First-principles data

AlGa₃N₄ in Pmc2₁ (-3% uniaxial strain along [100]) was studied in DFT-PBE, where its volume equals 11 Å³ per atom.

Within rev-vdW-DF2, CrNiAs2Se6 in C2 (at 4 GPa) is found to have a volume of 20 Å³ per atom.